Within B1WC, tetragonal AlPS4 (space group I-4) (+1.5% biaxial strain in the (001) plane, other dimensions held) is found to have a calculated lowest direct bandgap of 3.805 eV.
Within PBEsol, cubic intermetallic NbW (space group Fd-3m) (-1% uniaxial strain along [001]) is found to have a density of states within about 0.2 eV of the Fermi energy of 0.611 states/eV per atom, a mean Fermi speed of 7.710 10⁵ m/s, a strain energy of 1.623 meV per atom and a tension-positive uniaxial stress of -3.182 GPa.
orthorhombic SnHfSi2O8 (space group Cmmm) was studied in LMBJ, where its calculated lowest direct bandgap equals 4.672 eV.
tetragonal nickel indium tin antimonide (Ni2In2SnSb) (space group P-4m2) was studied in MACE-MPA-0 (machine-learned potential) (remark: without LO-TO splitting), where its top zone-centre optical mode equals 171 cm-1.